{"formula": "BaSrNF (11-20) surface", "sg": "R3m", "case": "3.8 Å thick film", "xc": "PBE+D4", "electron affinity [eV]": 1.50}
{"formula": "thortveitite-type indium disilicate (110) surface", "case": "5.2 Å thick film", "xc": "PBEsol", "electron affinity [eV]": 5.38}
{"formula": "Pb2SSe", "sg": "P4/mmm", "case": "(110) surface, 6.0 Å film", "xc": "HSEsol", "electron affinity [eV]": 2.95}
{"formula": "InGa2Al2As5 (010) surface", "sg": "Imm2", "case": "8.1 Å thick film", "xc": "RPBE", "electron affinity [eV]": 3.79}